The (010) surface of W2MoGe2Si4 (C2/m) (6.9 Å film) was studied in DFT (r2SCAN), where its mean NN distance equals 2.537 angstrom, its vertical distance between the film's topmost and bottommost nuclei equals 4.870 angstrom and its shortest interatomic distance d_min equals 2.497 angstrom.
the FeSi-type cobalt monosilicide(001) surface (6.6 Å film) was studied in DFT (r2SCAN), where its mean NN distance equals 2.284 angstrom, its vertical distance between the film's topmost and bottommost nuclei equals 5.050 angstrom and its shortest interatomic distance d_min equals 2.264 angstrom.
the tetragonal TaNi2(001) surface (I4/mmm, tetragonal) (3.9 Å film) was studied in DFT-PBEsol, where its mean NN distance equals 2.583 angstrom, its vertical distance between the film's topmost and bottommost nuclei equals 2.653 angstrom and its shortest interatomic distance d_min equals 2.583 angstrom.
the orthorhombic RbNaLi2O2(100) surface (Pmn21, orthorhombic) (5.2 Å film) was studied in DFT-PBEsol, where its mean NN distance equals 1.971 angstrom, its vertical distance between the film's topmost and bottommost nuclei equals 5.810 angstrom and its shortest interatomic distance d_min equals 1.725 angstrom.
An ultrathin sheet of orthorhombic WMoTe4 (Pmn21, orthorhombic) (1 layer) was studied in PBE+D3(BJ), where its mean NN distance equals 2.741 angstrom, its thickness excluding van der Waals radii equals 4.171 angstrom, its length of lattice vector a equals 3.435 angstrom and its b-axis lattice constant equals 6.282 angstrom.
Within DFT-PBEsol, the (11-20) surface of Cr3Te2Se (P-6m2) (7.6 Å film) is found to have a mean NN distance of 2.636 angstrom, a vertical distance between the film's topmost and bottommost nuclei of 6.189 angstrom and a shortest interatomic distance d_min of 2.522 angstrom.
A (11-20) surface slab of CoAg (about 8 Å thick ({110} on the underlying cubic axes), with Rh for the outermost Ag) was studied in DFT-PBE, where its mean NN distance equals 2.503 angstrom, its thickness excluding van der Waals radii equals 6.694 angstrom and its first-neighbor distance from a substitutional site to the film's host atoms equals 2.642 angstrom.
Within DFT-PBE, the tetragonal LaFe2Si2(100) surface (I4/mmm, tetragonal) (6.1 Å film) (remark: doubtful) is found to have a mean NN distance of 2.437 angstrom, a vertical distance between the film's topmost and bottommost nuclei of 4.232 angstrom and a shortest interatomic distance d_min of 2.219 angstrom.
Within DFT-PBEsol, a (100) surface slab of aluminum(III) oxide (about 12 Å thick, with In for the outermost Al) is found to have a mean NN distance of 1.804 angstrom, a thickness excluding van der Waals radii of 10.20 angstrom and a first-neighbor distance from a substitutional site to the film's host atoms of 2.065 angstrom.
The (100) surface of GeSnO4 (Cmmm) (9.8 Å film) was studied in DFT-PBE, where its mean NN distance equals 1.929 angstrom, its vertical distance between the film's topmost and bottommost nuclei equals 9.257 angstrom and its shortest interatomic distance d_min equals 1.824 angstrom.
Within DFT-PBEsol, the C54 titanium digermanide(010) surface (Fddd, orthorhombic) (6.4 Å film) is found to have a mean NN distance of 2.591 angstrom, a vertical distance between the film's topmost and bottommost nuclei of 5.412 angstrom and a shortest interatomic distance d_min of 2.534 angstrom.
Within DFT-PBEsol, the trigonal GaAl2Sb3(11-20) surface (P3m1, trigonal) (4.3 Å film) is found to have a mean NN distance of 2.611 angstrom, a vertical distance between the film's topmost and bottommost nuclei of 2.765 angstrom and a shortest interatomic distance d_min of 2.600 angstrom.
Within DFT-PBEsol, the (100) surface of ZrTiO4 (Pmn21) (3.9 Å film) is found to have a mean NN distance of 1.836 angstrom, a vertical distance between the film's topmost and bottommost nuclei of 2.454 angstrom and a shortest interatomic distance d_min of 1.807 angstrom.
The (11-20) surface of Si2CGe (P3m1) (10.3 Å film) was studied in DFT-PBEsol, where its mean NN distance equals 2.016 angstrom, its vertical distance between the film's topmost and bottommost nuclei equals 10.29 angstrom and its shortest interatomic distance d_min equals 1.828 angstrom.
Within DFT-PBEsol, the (100) surface of Ni3Fe (Pmmn) (8.0 Å film) is found to have a mean NN distance of 2.426 angstrom, a vertical distance between the film's topmost and bottommost nuclei of 5.990 angstrom and a shortest interatomic distance d_min of 2.420 angstrom.
An ultrathin sheet of 6H-cadmium diiodide (P-3m1, trigonal) (4 layers) was studied in PBE+D3(BJ), where its mean NN distance equals 2.999 angstrom, its thickness excluding van der Waals radii equals 24.05 angstrom and its average interlayer distance d equals 6.861 angstrom.
Within DFT-PBE, the tetragonal GaSn(100) surface (I-4m2, tetragonal) (13.9 Å film) is found to have a mean NN distance of 2.879 angstrom, a vertical distance between the film's topmost and bottommost nuclei of 11.40 angstrom and a shortest interatomic distance d_min of 2.838 angstrom.
Within DFT-PBE, a (10-10) surface slab of niobium(III) nitride (about 8 Å thick, with Mo for the outermost Nb) is found to have a mean NN distance of 2.147 angstrom, a thickness excluding van der Waals radii of 6.306 angstrom and a first-neighbor distance from a substitutional site to the film's host atoms of 2.111 angstrom.
the tetragonal zirconium(IV) oxide(100) surface (9.1 Å film) was studied in DFT-PBE, where its mean NN distance equals 2.067 angstrom, its vertical distance between the film's topmost and bottommost nuclei equals 7.393 angstrom and its shortest interatomic distance d_min equals 2.017 angstrom.
the tetragonal Pb2SnTiO6(100) surface (I4/m, tetragonal) (11.4 Å film) was studied in DFT-PBE, where its mean NN distance equals 2.056 angstrom, its vertical distance between the film's topmost and bottommost nuclei equals 10.96 angstrom and its shortest interatomic distance d_min equals 1.746 angstrom.
Within DFT-PBE, the monoclinic TaReSi4(100) surface (C2/m, monoclinic) (7.9 Å film) is found to have a mean NN distance of 2.539 angstrom, a vertical distance between the film's topmost and bottommost nuclei of 6.769 angstrom and a shortest interatomic distance d_min of 2.490 angstrom.
The (110) surface of Ti2PtZn (P4mm) (6.8 Å film) was studied in DFT-PBE, where its mean NN distance equals 2.635 angstrom, its vertical distance between the film's topmost and bottommost nuclei equals 5.019 angstrom and its shortest interatomic distance d_min equals 2.561 angstrom.
A (11-20) surface slab of molybdenum monophosphide (about 10 Å thick, with N for the outermost P) was studied in DFT-PBE, where its mean NN distance equals 2.265 angstrom, its thickness excluding van der Waals radii equals 7.448 angstrom and its first-neighbor distance from a substitutional site to the film's host atoms equals 1.974 angstrom.
Within DFT-PBEsol, the trigonal potassium germanium fluoride(10-10) surface (4.9 Å film) is found to have a mean NN distance of 2.013 angstrom, a vertical distance between the film's topmost and bottommost nuclei of 2.921 angstrom and a shortest interatomic distance d_min of 1.804 angstrom.
Within DFT-PBE, the orthorhombic CoWP(001) surface (Pnma, orthorhombic) (13.5 Å film) is found to have a mean NN distance of 2.263 angstrom, a vertical distance between the film's topmost and bottommost nuclei of 12.26 angstrom and a shortest interatomic distance d_min of 2.167 angstrom.
the rhombohedral InAlPAs(11-20) surface (R3m, rhombohedral) (4.1 Å film) was studied in DFT-PBE, where its mean NN distance equals 2.410 angstrom, its vertical distance between the film's topmost and bottommost nuclei equals 2.898 angstrom and its shortest interatomic distance d_min equals 2.312 angstrom.
the tetragonal BiSi2TaO8(100) surface (I-4m2, tetragonal) (3.4 Å film) was studied in DFT-PBE, where its mean NN distance equals 1.722 angstrom, its vertical distance between the film's topmost and bottommost nuclei equals 2.595 angstrom and its shortest interatomic distance d_min equals 1.622 angstrom.
Within DFT (r2SCAN), the full-Heusler LiIrGa2(110) surface (8.5 Å film) is found to have a mean NN distance of 2.552 angstrom, a vertical distance between the film's topmost and bottommost nuclei of 6.903 angstrom and a shortest interatomic distance d_min of 2.495 angstrom.
Within DFT-PBE, the cubic lanthanum oxide fluoride(110) surface (F-43m, cubic) (6.1 Å film) is found to have a mean NN distance of 2.418 angstrom, a vertical distance between the film's topmost and bottommost nuclei of 4.444 angstrom and a shortest interatomic distance d_min of 2.339 angstrom.
the trigonal Ge6SiC(11-20) surface (P3m1, trigonal) (7.7 Å film) was studied in DFT-PBE, where its mean NN distance equals 2.256 angstrom, its vertical distance between the film's topmost and bottommost nuclei equals 7.054 angstrom and its shortest interatomic distance d_min equals 1.894 angstrom.
Within DFT (r2SCAN), the hexagonal HfTi3(0001) surface (P63/mmc, hexagonal) (7.0 Å film) is found to have a mean NN distance of 2.840 angstrom, a vertical distance between the film's topmost and bottommost nuclei of 4.562 angstrom and a shortest interatomic distance d_min of 2.819 angstrom.
The (010) surface of GeSi2N4 (P21/m) (6.0 Å film) was studied in DFT-PBEsol, where its mean NN distance equals 1.691 angstrom, its vertical distance between the film's topmost and bottommost nuclei equals 4.954 angstrom and its shortest interatomic distance d_min equals 1.613 angstrom.